DFT results

According to hybrid DFT (HSE06), Se on O's site in beta-Ga2O3 in C2/m (on the O site with 3 Ga neighbours at a mean 1.91 Å, net spin 0 μB at charge +2 and 1 μB at charge +1) (remark: a lower electronic state was found; one charge is never the lowest (negative U); from an extrapolated curve; such values missed their lab check) has an energy released on relaxing charge state +1 from the equilibrium geometry of charge state +2 to its own of 2.24 eV.
At the hybrid DFT (HSE06) level, Hg$_\text{Ge}$ in rutile GeO$_2$ in P4$_2$/mnm, No. 136 (net spin 1 μB at charge -1 and 0 μB at charge -2) (remark: such values missed their lab check) shows an energy released on relaxing charge state -1 from the equilibrium geometry of charge state -2 to its own of 0.90 eV, a mean number of phonons emitted (Huang–Rhys factor) on relaxing in charge state -1 from the charge -2 geometry of 13, an effective phonon energy ħΩ in charge state -1, along the -1/-2 configuration coordinate of 63 meV, an energy released on relaxing charge state -2 from the equilibrium geometry of charge state -1 to its own of 0.98 eV, a mean number of phonons emitted (Huang–Rhys factor) on relaxing in charge state -2 from the charge -1 geometry of 14 and an effective phonon energy ħΩ in charge state -2, along the -1/-2 configuration coordinate of 63 meV.
According to hybrid DFT (HSE06), the Be$_\text{C}$–H$_\text{i}$ complex in cubic diamond (C) (net spin 1 μB at charge 0 and 0 μB at charge -1) (remark: such values missed their lab check) has an energy released on relaxing charge state 0 from the equilibrium geometry of charge state -1 to its own of 0.25 eV, a mean number of phonons emitted (Huang–Rhys factor) on relaxing in charge state 0 from the charge -1 geometry of 2.5, an effective phonon energy ħΩ in charge state 0, along the 0/-1 configuration coordinate of 99 meV, an energy released on relaxing charge state -1 from the equilibrium geometry of charge state 0 to its own of 0.35 eV, a mean number of phonons emitted (Huang–Rhys factor) on relaxing in charge state -1 from the charge 0 geometry of 2.8 and an effective phonon energy ħΩ in charge state -1, along the 0/-1 configuration coordinate of 125 meV.
According to hybrid DFT (HSE06), Sc on Si's site next to vanadium (V, which isn't a vacancy) on Si's site in 4H-SiC in P63mc (on the quasi-cubic site of Si and the quasi-cubic site of Si, net spin 1 μB at charge +1 and 0 μB at charge 0, in a metastable form at charge 0) (remark: such values missed their lab check) has an energy released on relaxing charge state +1 from the equilibrium geometry of charge state 0 to its own of 0.34 eV, a mean number of phonons emitted (Huang–Rhys factor) on relaxing in charge state +1 from the charge 0 geometry of 6.0, an effective phonon energy ħΩ in charge state +1, along the +1/0 configuration coordinate of 48 meV, an energy released on relaxing charge state 0 from the equilibrium geometry of charge state +1 to its own of 0.45 eV, a mean number of phonons emitted (Huang–Rhys factor) on relaxing in charge state 0 from the charge +1 geometry of 7.7 and an effective phonon energy ħΩ in charge state 0, along the +1/0 configuration coordinate of 52 meV.
According to HISS, Ta$_\text{i}$ in hexagonal GaN (net spin 0 μB at charge +5 and 1 μB at charge +4) (remark: the same atoms are lower as another defect; an unsure charge correction; such values missed their lab check) has an energy released on relaxing charge state +5 from the equilibrium geometry of charge state +4 to its own of 0.77 eV, a mean number of phonons emitted (Huang–Rhys factor) on relaxing in charge state +5 from the charge +4 geometry of 23, an effective phonon energy ħΩ in charge state +5, along the +5/+4 configuration coordinate of 29 meV, an energy released on relaxing charge state +4 from the equilibrium geometry of charge state +5 to its own of 0.83 eV, a mean number of phonons emitted (Huang–Rhys factor) on relaxing in charge state +4 from the charge +5 geometry of 25 and an effective phonon energy ħΩ in charge state +4, along the +5/+4 configuration coordinate of 29 meV.
At the DD-r2SCAN level, Tc on Mg's site in MgO in Fm-3m (net spin 3 μB at charge +2 and 2 μB at charge +1) (remark: such values missed their lab check) shows an energy released on relaxing charge state +2 from the equilibrium geometry of charge state +1 to its own of 1.25 eV, a mean number of phonons emitted (Huang–Rhys factor) on relaxing in charge state +2 from the charge +1 geometry of 15, an effective phonon energy ħΩ in charge state +2, along the +2/+1 configuration coordinate of 80 meV, an energy released on relaxing charge state +1 from the equilibrium geometry of charge state +2 to its own of 1.26 eV, a mean number of phonons emitted (Huang–Rhys factor) on relaxing in charge state +1 from the charge +2 geometry of 16 and an effective phonon energy ħΩ in charge state +1, along the +2/+1 configuration coordinate of 78 meV.
According to HISS, B on Si's site next to O on N's site in beta-Si3N4 in P63/m (on the N site with 3 Si neighbours at a mean 1.74 Å, net spin 1 μB at charge -1 and 0 μB at charge -2, in a metastable form at charge -2) (remark: one charge is never the lowest (negative U); the pair isn't bound at some charges; such values missed their lab check) has an energy released on relaxing charge state -1 from the equilibrium geometry of charge state -2 to its own of 1.88 eV, a mean number of phonons emitted (Huang–Rhys factor) on relaxing in charge state -1 from the charge -2 geometry of 31, an effective phonon energy ħΩ in charge state -1, along the -1/-2 configuration coordinate of 57 meV, an energy released on relaxing charge state -2 from the equilibrium geometry of charge state -1 to its own of 1.43 eV, a mean number of phonons emitted (Huang–Rhys factor) on relaxing in charge state -2 from the charge -1 geometry of 20 and an effective phonon energy ħΩ in charge state -2, along the -1/-2 configuration coordinate of 65 meV.
According to DFT (r2SCAN), As$_\text{Zn}$ in wurtzite OZn (net spin 0 μB at charge +3 and 1 μB at charge +2) (remark: one charge is never the lowest (negative U); from an extrapolated curve; such values missed their lab check) has an energy released on relaxing charge state +2 from the equilibrium geometry of charge state +3 to its own of 0.78 eV and a mean number of phonons emitted (Huang–Rhys factor) on relaxing in charge state +2 from the charge +3 geometry of 23.
At the DFT (r2SCAN) level, the Mg$_\text{In}$–V$_\text{In}$ complex in bixbyite In$_2$O$_3$ in Ia$\bar{3}$, No. 206 (on the In site with 6 O neighbours at a mean 2.18 Å and the In site with 6 O neighbours at a mean 2.19 Å, net spin 2 μB at charge 0 and 1 μB at charge -1) (remark: such values missed their lab check) shows an energy released on relaxing charge state 0 from the equilibrium geometry of charge state -1 to its own of 0.67 eV, a mean number of phonons emitted (Huang–Rhys factor) on relaxing in charge state 0 from the charge -1 geometry of 26, an effective phonon energy ħΩ in charge state 0, along the 0/-1 configuration coordinate of 20 meV and an effective phonon energy ħΩ in charge state -1, along the 0/-1 configuration coordinate of 30 meV.
According to hybrid DFT (HSE06), Bi on Al's site in alpha-Al2O3 in R-3c (net spin 0 μB at charge +2 and 1 μB at charge +1) (remark: such values missed their lab check) has an energy released on relaxing charge state +2 from the equilibrium geometry of charge state +1 to its own of 1.37 eV, a mean number of phonons emitted (Huang–Rhys factor) on relaxing in charge state +2 from the charge +1 geometry of 30, an effective phonon energy ħΩ in charge state +2, along the +2/+1 configuration coordinate of 36 meV, an energy released on relaxing charge state +1 from the equilibrium geometry of charge state +2 to its own of 1.55 eV, a mean number of phonons emitted (Huang–Rhys factor) on relaxing in charge state +1 from the charge +2 geometry of 35 and an effective phonon energy ħΩ in charge state +1, along the +2/+1 configuration coordinate of 37 meV.
At the DD-r2SCAN level, In$_\text{Hf}$ in ferroelectric orthorhombic HfO$_2$ (net spin 1 μB at charge 0 and 0 μB at charge -1) (remark: the same atoms are lower as another defect; from an extrapolated curve; such values missed their lab check) shows an energy released on relaxing charge state 0 from the equilibrium geometry of charge state -1 to its own of 1.13 eV and a mean number of phonons emitted (Huang–Rhys factor) on relaxing in charge state 0 from the charge -1 geometry of 36.
At the hybrid DFT (HSE06) level, the B$_\text{Si}$–Fe$_\text{i}$ complex in diamond cubic Si in Fd$\bar{3}$m, No. 227 (net spin 4 μB at charge +1 and 3 μB at charge 0) (remark: such values missed their lab check) shows an energy released on relaxing charge state +1 from the equilibrium geometry of charge state 0 to its own of 0.09 eV, a mean number of phonons emitted (Huang–Rhys factor) on relaxing in charge state +1 from the charge 0 geometry of 3.8, an effective phonon energy ħΩ in charge state +1, along the +1/0 configuration coordinate of 25 meV, an energy released on relaxing charge state 0 from the equilibrium geometry of charge state +1 to its own of 0.10 eV, a mean number of phonons emitted (Huang–Rhys factor) on relaxing in charge state 0 from the charge +1 geometry of 3.9 and an effective phonon energy ħΩ in charge state 0, along the +1/0 configuration coordinate of 26 meV.
According to DFT (r2SCAN), interstitial N in HfZrO4 in Pc (net spin 0 μB at charge +5 and 1 μB at charge +4, in a metastable form at charge +4) (remark: a lower electronic state was found; one charge is never the lowest (negative U); an unsure charge correction; one charge would lose its carrier to a band; a lower structure may be missing; such values missed their lab check) has an energy released on relaxing charge state +5 from the equilibrium geometry of charge state +4 to its own of 0.98 eV.
According to DFT (r2SCAN), Ge on La's site in hexagonal La2O3 in P-3m1 (net spin 0 μB at charge -1 and 1 μB at charge -2) (remark: one charge is never the lowest (negative U); from an extrapolated curve; such values missed their lab check) has an energy released on relaxing charge state -2 from the equilibrium geometry of charge state -1 to its own of 1.63 eV.
At the DD-r2SCAN level, Al$_\text{Ti}$ in anatase O$_2$Ti (net spin 1 μB at charge 0 and 0 μB at charge -1) (remark: the same atoms are lower as another defect; from an extrapolated curve; such values missed their lab check) shows an energy released on relaxing charge state 0 from the equilibrium geometry of charge state -1 to its own of 1.20 eV and a mean number of phonons emitted (Huang–Rhys factor) on relaxing in charge state 0 from the charge -1 geometry of 25.
At the hybrid DFT (HSE06) level, Li on Zn's site next to Li on Zn's site in InGaZnO4 in P2/m (with its cations ordered, net spin 0 μB at charge 0 and 1 μB at charge -1, in a metastable form at charge -1) (remark: from an extrapolated curve; such values missed their lab check) shows an energy released on relaxing charge state 0 from the equilibrium geometry of charge state -1 to its own of 2.04 eV and an energy released on relaxing charge state -1 from the equilibrium geometry of charge state 0 to its own of 4.30 eV.
According to hybrid DFT (HSE06), Sb$_\text{Y}$ in bixbyite O$_3$Y$_2$ (on the Y site with 6 O neighbours at a mean 2.28 Å, net spin 0 μB at charge 0 and 1 μB at charge -1, in a metastable form at charge -1) (remark: one charge is never the lowest (negative U); from an extrapolated curve; such values missed their lab check) has an energy released on relaxing charge state -1 from the equilibrium geometry of charge state 0 to its own of 1.81 eV and a mean number of phonons emitted (Huang–Rhys factor) on relaxing in charge state -1 from the charge 0 geometry of 77.
At the hybrid DFT (HSE06) level, C$_\text{i}$ in monoclinic O$_2$Zr in P2$_1$/c, No. 14 (net spin 1 μB at charge -3 and 0 μB at charge -4, in a metastable form at charge -4) (remark: one charge is never the lowest (negative U); the same atoms are lower as another defect; such values missed their lab check) shows an energy released on relaxing charge state -3 from the equilibrium geometry of charge state -4 to its own of 1.49 eV, a mean number of phonons emitted (Huang–Rhys factor) on relaxing in charge state -3 from the charge -4 geometry of 59, an effective phonon energy ħΩ in charge state -3, along the -3/-4 configuration coordinate of 22 meV, an energy released on relaxing charge state -4 from the equilibrium geometry of charge state -3 to its own of 1.21 eV, a mean number of phonons emitted (Huang–Rhys factor) on relaxing in charge state -4 from the charge -3 geometry of 50 and an effective phonon energy ħΩ in charge state -4, along the -3/-4 configuration coordinate of 20 meV.
According to DD-r2SCAN, the S$_\text{O}$–H$_\text{i}$ complex in α-quartz O$_2$Si (net spin 0 μB at charge +1 and 1 μB at charge 0, in a metastable form at charge 0) (remark: a lower electronic state was found; one charge is never the lowest (negative U); such values missed their lab check) has an energy released on relaxing charge state +1 from the equilibrium geometry of charge state 0 to its own of 4.72 eV and an energy released on relaxing charge state 0 from the equilibrium geometry of charge state +1 to its own of 2.34 eV.
At the DD-r2SCAN level, Ir$_\text{Ti}$ in tetragonal O$_3$SrTi in I4/mcm, No. 140 (net spin 1 μB at charge 0 and 0 μB at charge -1) (remark: depends on the cell's size; may include a distortion of the host itself; such values missed their lab check) shows an energy released on relaxing charge state 0 from the equilibrium geometry of charge state -1 to its own of 0.80 eV, a mean number of phonons emitted (Huang–Rhys factor) on relaxing in charge state 0 from the charge -1 geometry of 14, an effective phonon energy ħΩ in charge state 0, along the 0/-1 configuration coordinate of 46 meV, an energy released on relaxing charge state -1 from the equilibrium geometry of charge state 0 to its own of 0.80 eV, a mean number of phonons emitted (Huang–Rhys factor) on relaxing in charge state -1 from the charge 0 geometry of 14 and an effective phonon energy ħΩ in charge state -1, along the 0/-1 configuration coordinate of 47 meV.
According to DFT (r2SCAN), Ta$_\text{In}$ in zinc-blende InP (net spin 1 μB at charge +1 and 2 μB at charge 0) (remark: such values missed their lab check) has an energy released on relaxing charge state +1 from the equilibrium geometry of charge state 0 to its own of 0.11 eV, a mean number of phonons emitted (Huang–Rhys factor) on relaxing in charge state +1 from the charge 0 geometry of 5.0, an effective phonon energy ħΩ in charge state +1, along the +1/0 configuration coordinate of 19 meV, an energy released on relaxing charge state 0 from the equilibrium geometry of charge state +1 to its own of 0.11 eV, a mean number of phonons emitted (Huang–Rhys factor) on relaxing in charge state 0 from the charge +1 geometry of 4.9 and an effective phonon energy ħΩ in charge state 0, along the +1/0 configuration coordinate of 20 meV.
At the HISS level, Re on Al's site in wurtzite AlN in P63mc (net spin 5 μB at charge -1 and 4 μB at charge -2, in a metastable form at charge -2) (remark: such values missed their lab check) shows an energy released on relaxing charge state -1 from the equilibrium geometry of charge state -2 to its own of 0.87 eV, a mean number of phonons emitted (Huang–Rhys factor) on relaxing in charge state -1 from the charge -2 geometry of 39, an effective phonon energy ħΩ in charge state -1, along the -1/-2 configuration coordinate of 18 meV, an energy released on relaxing charge state -2 from the equilibrium geometry of charge state -1 to its own of 0.78 eV, a mean number of phonons emitted (Huang–Rhys factor) on relaxing in charge state -2 from the charge -1 geometry of 28 and an effective phonon energy ħΩ in charge state -2, along the -1/-2 configuration coordinate of 22 meV.
According to HISS, Cr$_\text{Si}$ in sinoite (N$_2$OSi$_2$) (net spin 1 μB at charge +1 and 2 μB at charge 0) (remark: such values missed their lab check) has an energy released on relaxing charge state +1 from the equilibrium geometry of charge state 0 to its own of 0.85 eV, a mean number of phonons emitted (Huang–Rhys factor) on relaxing in charge state +1 from the charge 0 geometry of 12, an effective phonon energy ħΩ in charge state +1, along the +1/0 configuration coordinate of 62 meV, an energy released on relaxing charge state 0 from the equilibrium geometry of charge state +1 to its own of 0.94 eV, a mean number of phonons emitted (Huang–Rhys factor) on relaxing in charge state 0 from the charge +1 geometry of 13 and an effective phonon energy ħΩ in charge state 0, along the +1/0 configuration coordinate of 64 meV.
According to DD-r2SCAN, the Se$_\text{As}$–V$_\text{As}$ complex in zinc-blende AsGa in F$\bar{4}$3m, No. 216 (net spin 1 μB at charge -1 and 0 μB at charge -2, in a metastable form at charge -1) (remark: one charge is never the lowest (negative U); the same atoms are lower as another defect; it has rearranged away from the named sites; such values missed their lab check) has an energy released on relaxing charge state -1 from the equilibrium geometry of charge state -2 to its own of 0.10 eV, a mean number of phonons emitted (Huang–Rhys factor) on relaxing in charge state -1 from the charge -2 geometry of 6.2, an effective phonon energy ħΩ in charge state -1, along the -1/-2 configuration coordinate of 15 meV, an energy released on relaxing charge state -2 from the equilibrium geometry of charge state -1 to its own of 0.14 eV, a mean number of phonons emitted (Huang–Rhys factor) on relaxing in charge state -2 from the charge -1 geometry of 7.6 and an effective phonon energy ħΩ in charge state -2, along the -1/-2 configuration coordinate of 18 meV.